tetragonal AgHf2 in I4/mmm, No. 139 / r2SCAN meta-GGA / elastic constant (C11): 203 GPa / elastic constant (C12): 61.4 GPa / elastic constant (C13): 99.6 GPa / elastic constant (C33): 158 GPa / elastic constant (C44): 79.2 GPa / elastic constant (C66): 49.1 GPa
tetragonal Rh6SnW in P4/mmm, No. 123 / r2SCAN meta-GGA / electrons per atom (filled shells, W 5d): 4.7 / band centre from the Fermi level (filled shells, W 5d): -3.58 eV / electrons per atom (filled shells, Rh 4d): 8.2 / band centre from the Fermi level (filled shells, Rh 4d): -2.93 eV / electrons per atom (filled shells, Sn 5s): 1.4 / band centre from the Fermi level (filled shells, Sn 5s): -8.16 eV
rhombohedral Cr3Na4NpS8 in R-3m, No. 166 / r2SCAN shifted to the HSE06 gap / refractive index at 589 nm (across c): 1.57 / refractive index at 589 nm (along c): 2.54
monoclinic Cu2InSTe2 in Cc, No. 9 / r2SCAN+rVV10 / field gradient Vzz (In): -3.87 ×10²¹ V/m² / field gradient's asymmetry (In): 0.60 / quadrupole coupling size (In): 72.2 MHz / highest NQR line (In): 11.7 MHz / field gradient Vzz (S): 4.99 ×10²¹ V/m² / field gradient's asymmetry (S): 0.13
orthorhombic AlPtRh in Pnma, No. 62 / r2SCAN meta-GGA / states at the Fermi level: 0.53 per eV per atom
orthorhombic Au5InZn in Cmcm, No. 63 / r2SCAN meta-GGA / formation energy: -0.1 eV/atom
Bi2Mo3O12 in C2/c / r2SCAN meta-GGA / elastic constant (C46): -1.5 GPa
orthorhombic Al2Ga3P3S3 in Pmm2, No. 25 / r2SCAN meta-GGA / mean Bader basin volume (Ga): 14.3 Å³ / mean Bader basin volume (Al): 5.6 Å³ / mean Bader basin volume (P): 26.9 Å³ / mean Bader basin volume (S): 32.8 Å³
monoclinic B36CSc2Si9 in Cm, No. 8 / r2SCAN meta-GGA / mean Bader basin volume (Sc): 10.9 Å³ / mean Bader basin volume (Si): 12.8 Å³ / mean Bader basin volume (B): 9.0 Å³ / mean Bader basin volume (C): 14.4 Å³
monoclinic AuLaPtSn2 in P21/m, No. 11 / r2SCAN meta-GGA / mean Bader charge (La): 1.62 e / mean Bader charge (Pt): -1.51 e / mean Bader charge (Au): -0.92 e / mean Bader charge (Sn): 0.40 e
C4H9CaCl2N3O11 in P-1 / r2SCAN+rVV10 shifted to the HSE06 gap / refractive index at long wavelengths: 1.66 / electronic permittivity: 2.74 / refractive index at 589 nm: 1.68 / birefringence at long wavelengths: 0.219 / birefringence at 589 nm: 0.247 / Abbe number: 36
monoclinic Ge2PdPt in P21/m, No. 11 / r2SCAN meta-GGA / formation energy: -0.5 eV/atom